Task: estimate the transition-state theory on rev-vdW-DF2//r²SCAN+rVV10 result for H2 adsorbed on NH-terminated TiN(111) (a full NH monolayer on the sites of the next N layer) (0.93 nm² cell) (remark: not checked against measurements).
Answer: lg(k_des/s⁻¹), molecular desorption, T = 250 °C 13.0, lg(k_des/s⁻¹), molecular desorption, T = 350 °C 13.0 and lg(k_des/s⁻¹), molecular desorption, T = 450 °C 12.9

Q: What does HISS give for nitrogen substituting for oxygen in amorphous indium gallium zinc oxide (In:Ga:Zn = 10:1:1) (at an O site originally bonded to Ga at 1.84 Å, In at 2.04 Å, In at 2.14 Å, Fermi level at the conduction band minimum, against ½N2 and ½O2) (remark: a learned potential made the glass; not checked against measurements, and a related check on crystals missed; a single hole may be bound too weakly; one site in one model)?
A: The defect formation energy E^f[X^q] for q = 0 is 4.77 eV.

Task: estimate the HSE06 (partly with r²SCAN force constants) + T-matrix and Boltzmann transport result for the point defect H_O in corundum-type Ga2O3 (charge +1, no free-carrier scattering, 1e20 defects/cm³) (remark: the same calculation in r2SCAN missed its lab check on dopants that give free carriers; the defect's scattering is probably a little low).
Answer: mean phonon scattering rate at 1.5 THz due solely to defect-induced IFC changes 0.89 ns⁻¹, mean phonon scattering rate at 2 THz due solely to defect-induced IFC changes 3.4 ns⁻¹, mean phonon scattering rate at 3 THz due solely to defect-induced IFC changes 43 ns⁻¹, mean phonon scattering rate at 4 THz due solely to defect-induced IFC changes 48 ns⁻¹, mean phonon scattering rate at 6 THz due solely to defect-induced IFC changes 64 ns⁻¹ and mean phonon scattering rate at 8 THz due solely to defect-induced IFC changes 54 ns⁻¹

Task: estimate the PBEsol result for Ca and Si co-doped wurtzite AlN (16.7% and 16.7% of cation sites, respectively) (stress-free, one quasi-random Al32Ca8Si8N48 cell, single domain) (remark: the same calculation in r2SCAN+rVV10 missed its lab check; functionals disagree widely).
Answer: piezoelectric tensor component d33 6.5 pm/V and effective piezoelectric coefficient d33,f of a clamped film along c 4.30 pm/V